Computed values

Formula; Case; Theory; Remark; Adsorption energy for molecular (undissociated) adsorption, negative if favourable [eV]
methylated amorphous SiO₂ as a model for SiOCH, with 2.8 Si–CH₃ nm⁻² and 1.4 OH nm⁻²; "H2O adsorbed on a full inhibitor layer of acetic acid (bound by AcOH + OH* → C2H3O2* + H2O; 0.7 per nm²), 1.45 nm² cell"; ωB97M-V//r2SCAN+rVV10; "r2SCAN+rVV10 missed its lab check on layers' densities and losses; one patch of a glass that a learned potential made; the slab may have a lower form"; -0.49